First-principles data

## gaseous Cd(OEt)2
PBE0-D3(BJ) results
dipole moment: 1.76 D
HOMO energy: -7.12 eV
theoretical HOMO-LUMO gap: 5.97 eV
zero-point energy: 364.2 kJ/mol
standard entropy at 298 K: 425 J/(mol K)
harmonic wavenumber of the strongest infrared band: 1150 cm-1

## dissociative electron attachment to gas-phase GaH(OH₂) giving Ga(OH₂)⁻ (a weakly bound complex of fragments) + H
B2GP-PLYP-D3(BJ)//ωB97X-D3(BJ) results
remark: not checked against measurements
thermochemical threshold energy at 0 K: 2.41 eV

## TiN (titanium nitride) in #225, free-standing [110] NW (diameter 1.21 nm), Ti₁₈N₁₈ per period, 36 atoms in total
r2SCAN meta-GGA results
remark: this method missed its lab check on elements' work functions; magnetic here, unlike the bulk, perhaps spuriously
work function: 4.07 eV

## Cu (111), bare, isopropoxodimethylaluminium adsorbed on a full inhibitor layer of butanethiol (bound by BuSH → C4H9S* + ½ H2; 6.1 per nm²), 1.48 nm² periodic slab model
rev-vdW-DF2//r2SCAN+rVV10 results
remark: not checked against measurements
molecular adsorption energy (negative if bound): -0.35 eV

## hydroxylated (0001) surface of α-Al₂O₃ with a bridging OH density of 15.3 nm⁻², surface O atom (bonded to H and 2 Al, and to B of the adsorbate; donating 2 H bonds to O; 0.2 Å above the adsorbate-free surface's top heavy atom) beside intact adsorbed BF3, surface coverage 0.73 nm⁻²
r2SCAN ΔSCF on r2SCAN+rVV10 geometries results
remark: its lab check passed, but had no case like this
core-level O 1s binding energy (from the vacuum level of the adsorbate-free surface, calibrated to one measured line): 537.23 eV
core-level O 1s binding-energy shift (relative to the substrate's own line): 2.99 eV
initial-state part of the O 1s shift (relative to the substrate's own line): 2.23 eV
final-state (screening) part of the O 1s shift (relative to the substrate's own line): 0.76 eV

## molybdenite (molybdenum disulfide) in #194, molybdenum-site lithium (Li_Mo)
HSE06 hybrid DFT results
distance from the Li atom to its nearest neighbour, S (charge 0): 2.46 Å
displacement of the Li atom from the lattice site (charge 0): 0.02 Å
distance from the Li atom to its nearest neighbour, S (charge -1): 2.45 Å
displacement of the Li atom from the lattice site (charge -1): 0.02 Å
distance from the Li atom to its nearest neighbour, S (charge -2): 2.44 Å
displacement of the Li atom from the lattice site (charge -2): 0.03 Å

## cyclo[C(C(C)(CH))CHCHC(CH₂)CHCH]* + O* → cyclo[C(C(C)₂)CHCHC(CH₂)CHCH]* + OH* on Ru(0001)
RPBE//rev-vdW-DF2 results
activation barrier from the separately adsorbed reactants: 1.57 eV

## pristine CoSi₂(111) terminated by a complete Si–Co–Si triple layer, surface Si atom (bonded to 3 Co and 3 Si, and to Ga of the adsorbate; level with the adsorbate-free surface's top heavy atom) beside reacted GaEt3 (split into C4H10Ga (on Co and Si) and C2H5 (on Si)), surface coverage 0.91 nm⁻²
RPBE ΔSCF on r2SCAN+rVV10 geometries results
remark: its lab check passed, but had no case like this; other products may be lower
core-level Si 2p3/2 binding energy (from the Fermi level, calibrated to one measured line): 98.76 eV
core-level Si 2p3/2 binding-energy shift (relative to the substrate's own line): -0.73 eV

## amorphous InGaZnO_x (In/Ga/Zn molar ratio 2/1/1), O atom (bonded to 2 In and 1 Ga; 3.52 Å from the defect) at interstitial H (charge +1; as a hydroxyl; nearest metals Ga at 2.5 Å, In at 2.7 Å, In at 3.0 Å, In at 3.3 Å and Zn at 3.5 Å)
r2SCAN meta-GGA results
remark: not checked against measurements; a learned potential made the glass; without the cell's charged background, about 0.2 eV higher per unit of positive charge; with the core hole its sign may differ
initial-state O 1s binding-energy shift (relative to its element's mean in the defect-free film): 0.03 eV
initial-state O 1s binding-energy shift (relative to the same atom without the defect): 0.04 eV

## clean amorphous InGaZnO₄, surface Zn atom (bonded to 3 O, and to O of the adsorbate; 1.6 Å below the adsorbate-free surface's top heavy atom) beside intact adsorbed CoCp(CO)2, surface coverage 0.86 nm⁻²
PBEsol ΔSCF on r2SCAN+rVV10 geometries results
remark: its lab check passed, but had no case like this; one small patch, and a learned potential made the glass; a bond of the surface opens
core-level Zn 2p3/2 binding-energy shift (relative to the substrate's own line): 0.24 eV

## one Ni atom on free-standing nanoporous graphene with a pore made by removing one carbon hexagon, its 6 rim atoms replaced by N
r2SCAN+rVV10 results
remark: this method missed its lab check
binding energy (at its deepest site, against the free atom, positive if bound): 4.50 eV
energy relative to bulk Ni (at its deepest site): 0.35 eV
energy relative to an adatom on the pristine sheet (at its deepest site): -3.30 eV

## gaseous MnF3, name: manganese trifluoride
ωB97M-V without VV10//ωB97X-D3(BJ) results
dipole moment: 1.41 D

## Si–H bond cleavage in SiHF₂-H by F⁻ in aqueous solution, 3 extra explicit H2O, [etchant] = 1 M, associative pathway
LC-ωPBE-D3(BJ)/SMD//B3LYP-D4 results
remark: this method missed its lab check; the change with temperature is unreliable
log10 of the Eyring rate per bond in s⁻¹ (80 °C, 1 mol/L of etchant): -1.0

## gaseous SiCl2(NEt2)⁻, singlet, anion of: dichloro(diethylamido)silicon
ωB97X-D3(BJ) results
Hirshfeld charge on the Si atom: -0.01 e
least positive Hirshfeld charge on one Cl atom: -0.35 e
most positive Hirshfeld charge on one Cl atom: -0.31 e
Hirshfeld charge on the diethylamido ligand: -0.34 e

## amorphous InGaZnO_x (In/Ga/Zn molar ratio 2/1/2), O atom (neighbours Ga at 1.88 Å (which has 4 O), Zn at 2.07 Å (4 O), In at 2.25 Å (6 O), In at 2.37 Å (5 O); 2.31 Å from the defect) at an O vacancy (charge +2; the missing O was bonded to 2 In and 1 Zn; nearest metals In at 2.1 Å, In at 2.4 Å, Zn at 2.7 Å, Ga at 3.1 Å and Zn at 3.4 Å)
r2SCAN meta-GGA results
remark: not checked against measurements; a learned potential made the glass; without the cell's charged background, about 0.2 eV higher per unit of positive charge; with the core hole its sign may differ
initial-state O 1s binding-energy shift (relative to its element's mean in the defect-free film): 0.69 eV
initial-state O 1s binding-energy shift (relative to the same atom without the defect): 1.19 eV

## regular Si-O bond near the interface of nitrided SiO2 on 4H-SiC(11-20), 0.7 Å into the amorphous SiO2 from interface 1, total charge 0, reaction: Si-O + HF → Si-F + H-O
HSE06 hybrid DFT results
remark: one path at one site in one model; an end point may not be fully relaxed; the path dips below its end; not checked against measurements
energy of the final state relative to the neutral site alone and HF in the gas: 1.13 eV

## Rh (rhodium) in #225, interstitial oxygen (Oᵢ) diffusion, at the top of the highest barrier on the 3D diffusion pathway, 3 Rh neighboring O
r2SCAN meta-GGA results
remark: rough, from a coarse k-mesh
relaxation volume: 12.9 Å³

## RP-phase Ca₂TiO₄, film with +2% biaxial strain in the (001) plane, P42/ncm symmetry, ideal Ruddlesden-Popper frame with a ≤ b, single-domain state at constant strain and 0 K
r2SCAN+rVV10 with PBEsol's Born charges and ε∞ results
remark: this method missed its lab check
permittivity between fields of ±1 MV/cm (normal to the film): 17.8
polarization induced by 1 MV/cm (normal to the film): 1.48 μC/cm²
energy density stored at 1 MV/cm (normal to the film): 0.74 J/cm³

## amorphous Si3N4 with 4.3 NH2 and 4.3 NH per nm², reaction C5H7O2* + H2 → Hacac + H* at a full inhibitor layer of acetylacetone (enol) (bound by Hacac + NH2* → C5H7O2* + NH3; 3.4 per nm²), 1.16 nm² cell
HSE06-D3(BJ)//r2SCAN+rVV10 results
remark: r2SCAN+rVV10 missed its lab check on layers' densities and losses; its edge-sharing tetrahedra may be unusually reactive; one patch of a glass that a learned potential made; the slab has a lower form
reaction energy (from the separated reactants to the adsorbed products): 0.08 eV
reaction energy (from the separated reactants to the separated products): 0.76 eV
desorption energy of the gaseous product: 0.68 eV

## methylated amorphous SiO₂ with 2.8 Si-CH₃/nm² and 1.4 OH/nm² (model of SiOCH), reaction O-H* + Ta(NMe2)5 → O-Ta(NMe2)4* + HNMe2 (Ta(NMe2)5 = pentakis(dimethylamido)tantalum), 1.45 nm² periodic slab model
ωB97M-V//r2SCAN+rVV10 results
remark: not checked against measurements; one patch of a glass that a learned potential made; the slab may have a lower form
reaction energy (from the separated reactants to the adsorbed products): -1.90 eV
reaction energy (from the separated reactants to the separated products): -1.50 eV
desorption energy of the gaseous product: 0.40 eV

## adsorbed SiH₂Cl₂ on hydroxylated hexagonal-phase La₂O₃(0001) with a hydroxyl density of 10.0 OH nm⁻², 0.83 intact molecules per nm²
rev-vdW-DF2//r2SCAN+rVV10 results
remark: not checked against measurements; partly dissociated, with a bond stretched by over 18%; one of several forms of this termination; the surface is metastable, as it has a lower form; at best metastable, as a reacted form is lower in r2SCAN+rVV10; a bond of the surface opens
adsorption energy (negative if bound): -1.82 eV

## Al₃Ti (titanium trialuminide) in #139, free-standing [110] NW (diameter 0.61 nm), D022 structure, 10 atoms per repeat, as Al7Ti3
RPBE on rescaled r2SCAN geometries results
remark: this method missed its lab check on elements' work functions
work function: 3.81 eV

## partially F-terminated AlN(0001) (three F to every four top Al atoms)
r2SCAN ΔSCF on r2SCAN+rVV10 geometries results
remark: its lab check passed, but had no case like this; the slab has an unscreened polarization field; its calibration, in a metal, may not carry over
core-level Al 2p3/2 binding energy (interior line, about 5 Å deep, from the vacuum level, calibrated to one measured line): 80.04 eV

## the gas-phase dissociation GaFBr → GaBr + F
CCSD(T)//ωB97X-D3(BJ) results
remark: not checked against measurements
bond dissociation energy at 0 K: 3.14 eV

## Pt (111), bare, acetic acid adsorbed, surface cell area 1.07 nm², p = 10 Pa
transition-state theory on rev-vdW-DF2//r2SCAN+rVV10 results
remark: this method missed its lab check on desorption; its electronic state is in doubt
log10 of the equilibrium fractional coverage by the intact molecule, ignoring reactions (250 °C): -6.4

## a free-standing (001) film of 8 cation layers cut from monoclinic (P21/c) Hf0.5Zr0.5O2, Hf and Zr in alternate planes, with 2 H2O taken up on each face per 27 Å² cell
r2SCAN on r2SCAN+rVV10 geometries results
remark: not checked against measurements
energy relative to the bulk monoclinic (P21/c) phase and free H2O at 0 K: -18.5 meV per cation
energy of the crystal that it was cut from relative to the bulk monoclinic (P21/c) phase: 0.3 meV per cation

## zircon (ZrSiO₄), hydrogen–vacancy complex (Hᵢ–v_O), lowest formation energy configuration for each q
r2SCAN meta-GGA results
remark: not checked against measurements
transition level above valence band (-1/-2): 4.73 eV
pressure coefficient of the transition level's height above the valence band (-1/-2): 22 meV/GPa
pressure coefficient of the transition level's depth below the conduction band (-1/-2): 5 meV/GPa

## gas-phase dissociative ionization e⁻ + SnMe2I → SnMeI + CH3⁺ + 2 e⁻
ωB97M-V//ωB97X-D3(BJ) results
remark: not checked against measurements
thermochemical threshold energy at 0 K: 11.15 eV

## hydroxylated m-HfO₂(1̄11), OH_t = 2.3 nm⁻² and OH_br = 2.3 nm⁻² (t = terminal, br = bridging), reaction O-H* + Ta(NMe2)5 → O-Ta(NMe2)4* + HNMe2 (first ligand exchange), 1.31 nm² simulation cell
r2SCAN+rVV10 results
remark: not checked against measurements
adsorption energy before reaction (negative if bound): -1.55 eV
reaction energy (from the separated reactants to the separated products): -1.14 eV
reaction energy (from the separated reactants to the separated products, at the best site found): -2.36 eV
reaction energy (from the separated reactants to the adsorbed products, before desorption): -2.02 eV
desorption energy of the gaseous product: 0.88 eV

## a shorted capacitor of polar (Pca21) Hf0.5Zr0.5O2 (001) between Si-ended CoSi2(001) electrodes, 8 cation planes thick, ordered alloy, fluorite-type CoSi2 strained to fit the film, abrupt single-domain model, polarization counted from cubic fluorite, with 1 O removed for each outermost cation at its top interface, polarized away from the top interface
TASK on r2SCAN+rVV10 geometries results
remark: not checked against measurements; the electrode is strained by up to 5.1%
shift of the top interface's electron barrier from the stoichiometric interface's: -0.02 eV

## W (110), bare, reaction [C5H7O2]* + Hf(MeCp)2Me(OMe) → Me* + [C5H7O2]Hf(MeCp)2(OMe)* (Hf(MeCp)2Me(OMe) = methoxo(methyl)bis(methylcyclopentadienyl)hafnium) at a full inhibitor layer of acetylacetone (enol) (bound by Hacac → C5H7O2* + ½ H2; 2.7 per nm²), 1.48 nm² periodic slab model
r2SCAN+rVV10 results
remark: an unconfirmed saddle
reacting Hf-O distance at the transition state: 2.89 Å
reacting Hf-C distance at the transition state: 2.90 Å
reacting C-W distance at the transition state: 2.38 Å

## wz-AlN with a cation-site Y concentration of 8.33%, 0 GPa, one Al₄₄Y₄N₄₈ quasirandom supercell, spatially uniform +P to −P switching through P6_3/mmc
DFT-LDA results
remark: not checked against measurements
switching barrier: 178.2 meV per formula unit
energy of the reversed state relative to the start, with the dopants left in place: 0.5 meV per formula unit